At the DFT-r2SCAN level, a (11$\bar{1}$)-oriented TiMo$_{3}$C$_{4}$ surface [Pm] shows an E$_{surf}$ of 2.4 J/m2.

At the DFT-r2SCAN level, a (010)-oriented GaSiAs surface [Pmn2$_{1}$] shows an E$_{surf}$ of 0.7 J/m2.

According to DFT-r2SCAN, the (010) surface of BC2N [Cm] has an E$_{surf}$ of 3.7 J/m2.

According to DFT-r2SCAN, a (11$\bar{1}$)-oriented YNi$_{3}$Zn$_{9}$ surface [C2/m] (treated as non-magnetic) has an E$_{surf}$ of 1.4 J/m2.

At the r²SCAN+rVV10 level, a (110)-oriented melilite-type Ba$_{2}$MgGe$_{2}$O$_{7}$ surface shows an E$_{surf}$ of 1.2 J/m2.

At the DFT-r2SCAN level, a (20$\bar{2}$1)-oriented ordered Sc$_{3}$In$_{0.5}$Ga$_{0.5}$ surface [P$\bar{6}$m2] shows an E$_{surf}$ of 1.2 J/m2.

According to DFT-PBEsol, the (20-21) surface of W2Co3Si [P63/mmc] (no spin) has an E$_{surf}$ of 3.3 J/m2.

At the r²SCAN+rVV10 level, a (10$\bar{1}$)-oriented La$_{3}$GeTe$_{2}$ surface [C2/m] shows an E$_{surf}$ of 0.7 J/m2.

At the r²SCAN+rVV10 level, a (0001)-oriented Mg$_{2}$SnI$_{6}$ surface [P$\bar{3}$1m] shows an E$_{surf}$ of 0.1 J/m2.

According to r²SCAN+rVV10, a (31$\bar{4}$2)-oriented Y$_{3}$IrO$_{6}$ surface [R$\bar{3}$] has an E$_{surf}$ of 1.6 J/m2.

At the DFT-r2SCAN level, a (11$\bar{2}$)-oriented CuAg$_{3}$Zn$_{2}$ surface [C2/m] shows an E$_{surf}$ of 1.0 J/m2.

According to DFT-r2SCAN, a (100)-oriented Ta$_{6}$S surface [C2/c] has an E$_{surf}$ of 2.2 J/m2.

According to DFT-r2SCAN, a (100)-oriented ZrVIr surface [Amm2] has an E$_{surf}$ of 2.6 J/m2.

At the DFT-r2SCAN level, the (101) surface of La2BC [P21/m] shows an E$_{surf}$ of 0.7 J/m2.

According to r²SCAN+U, the (100) surface of SrLaNiTaO6 [Pc] has an E$_{surf}$ of 1.4 J/m2.

According to DFT-r2SCAN, a (02$\bar{2}$1)-oriented TaFeIr$_{2}$Al$_{2}$ surface [P$\bar{3}$m1] has an E$_{surf}$ of 2.2 J/m2.